r²SCAN on HSE06 geometries predicts that F on O's site next to interstitial H in ZrSiO4 in I41/amd (charge -1, spin 1/2, about C1 symmetry, nucleus: O with 1 Si at 1.61 Å and 2 Zr at 2.19 Å, 2.19 Å from the atom with the most spin, the higher in isotropic coupling's size of 2 such) has a N↑ − N↓ in the atom's Voronoi cell of 0.029 electrons.
r2SCAN meta-GGA gives cleavage through a sheet of Ca on Al sites in the (01-12) plane of Al2O3 in R-3c (corundum-type structure, 2.05 Ca per nm² or 1 per 2 primitive cells of the plane, neutral cell, cut between atomic planes 1.35 Å apart, with O outermost on both sides, with Ca on the relaxed surface after cleaving) a q_Bader(Ca) of 1.60 e, a shortest Ca-O interatomic distance of 2.103 Å, a signed perpendicular distance Δz of Ca above the outermost atom of the host of 0.32 Å and an atomic magnetic moment of calcium of 0.01 μB.
HSE06 on r²SCAN geometries predicts that an In atom (neighbours O at 2.18, 2.21, 2.23, 2.29 and 2.43 Å; H at 1.72 Å; nearest metal Ga at 3.04 Å; 1.72 Å from the defect) at interstitial H (charge -1; as H on metal; nearest metals In at 1.7 Å, In at 3.0 Å, Ga at 3.1 Å, Ga at 3.3 Å and Ga at 3.6 Å) in amorphous phase of In-Ga-Zn-O with 2:3:1 cation stoichiometry (remark: such values missed their lab check, which had only other elements; a learned potential made the glass; usually not the lowest form at this charge) has a C_Q (e²qQ/h) of ¹¹⁵In of -429 MHz and a quadrupolar asymmetry parameter ηQ of 0.18.
RPBE//rev-vdW-DF2 predicts that the reaction Sc(Me-amd)Cp2* → ScCp2* + Me-amd* on Sc/Si-terminated ScSi(010) (axes c < a < b) (Me-amd: N,N'-dimethylacetamidinate) has an apparent activation energy relative to the gas-phase reactant of 0.59 eV.
r²SCAN+rVV10//rev-vdW-DF2 predicts that AlH(CH3) adsorbed on Al-terminated Al3Ta(110) precovered with 17.2 Al per nm² (1.4 nm² cell) (remark: the same calculation in rev-vdW-DF2 missed its lab check on clean surfaces) has a formation energy with respect to solid Al and gas-phase CH4 of 0.24 eV and a coverage-induced change in adsorption energy from the clean surface (positive if weaker) of 0.23 eV.
r²SCAN ΔSCF on HSE06 geometries gives a Hf atom (bonded to 5 O at 1.94 to 2.12 Å; 3.2 Å from the defect's centre; 1.4 Å into the amorphous HfO2 from the interface) at an O vacancy with added 2 H (charge +4; 0.3 Å into the amorphous HfO2 from the interface) in a stack of a-HfO2/a-SiO2 stack (remark: atoms' shifts narrowly missed their lab check; one small model of the interface; includes a wider rearrangement of the stack; an unsure alignment; the passivant doesn't stay bonded at the defect; the frozen core made Hf's shifts 21% too large in test molecules) a ΔEB(Hf 4f) relative to the same atom in the defect-free system of 1.40 eV.
r²SCAN with HSE06 band edges predicts that Rh_Hf in ordered Hf0.5Zr0.5O2 in P2_1 (an ordered alloy) (remark: less sure for a partly filled d or f shell; the host's gap may be too narrow) has an E(+1/+2) - E_VBM of 0.80 eV, an E_CBM - E(+1/+2) of 4.91 eV, an E(0/+1) - E_VBM of 1.37 eV, an E_CBM - E(0/+1) of 4.33 eV, an E(-1/0) - E_VBM of 2.07 eV and an E_CBM - E(-1/0) of 3.64 eV.
r2SCAN meta-GGA predicts that Mg diffusion via vacancies in V2AlC in P6_3/mmc (on Al's site, paired with a vacancy of Al) has a μ(Mg) at the transition state of 0 μB, a saddle-point relaxation volume of 5.2 Å³, a minimum Mg-V distance at the transition state of 2.73 Å and a minimum Mg-Al distance at the transition state of 2.83 Å.
DD-PBE0 on HSE06 geometries predicts that the Hf_La–H_i complex in hexagonal La2O3 (charge -1, spin 1/2, about Cs symmetry, nucleus: La with 7 O at 2.33 to 2.76 Å, 4.07 Å from the atom with the most spin, mean of 2 alike) (remark: hardly checked against measurements for such a metal; a lower, rearranged state exists; the cell is far too small for this state; the orbital term is left out, and may be large; the isotropic part lacks core polarization) has a ¹³⁹La isotropic hyperfine coupling constant of 12.0 MHz and a ¹³⁹La dipolar hyperfine term A_dip (A∥ = A_iso + 2A_dip) of 0.26 MHz.
harmonic transition-state theory on rev-vdW-DF2 gives the reaction Ni(dmap)2* → Ni(dmap)* + dmap* on Al/Ni-terminated NiAl(110) precovered with 21.9 Ni per nm² (1.64 nm² cell, dmap: 1-dimethylamino-2-propoxide) (remark: this method missed its lab check on clean surfaces' barriers; the program warned about an electronic state; DFT didn't follow the whole path; may be too fast, as any rise to the separated fragments isn't counted) a log10 of the forward rate constant in s⁻¹ at 200 °C of 9.7, a log10 of the forward rate constant in s⁻¹ at 300 °C of 10.3, a log10 of the forward rate constant in s⁻¹ at 400 °C of 10.7 and a log10 of the reactive sticking coefficient at 300 °C of 0.0.
binary-encounter-Bethe (BEB) theory on G0W0 levels//ωB97X-D3(BJ) predicts that gaseous ZnMe(OH) (name: hydroxo(methyl)zinc) (remark: not checked against measurements) has a total electron impact ionisation cross-section at 100 eV of 8.18 Å², a total electron impact ionisation cross-section at 200 eV of 7.15 Å², a total electron impact ionisation cross-section at 500 eV of 4.70 Å² and a total electron impact ionisation cross-section at 1000 eV of 3.02 Å².
HISS predicts that the As_Si–V_Si complex in 4H-SiC (on the hexagonal site of Si and the quasi-cubic site of Si, net spin 2 μB at charge +1 and 3 μB at charge 0, in a metastable form at charge +1) (remark: the same atoms are lower as another defect; may be a broken-symmetry spin state; the spin is unsure; such barriers missed their lab check, and real ones can be far lower) has an Eb,p (classical, CC diagram, q = 0 before capture) of 0.44 eV and a Marcus barrier for valence-band hole capture by the 0 charge state of 0.51 eV.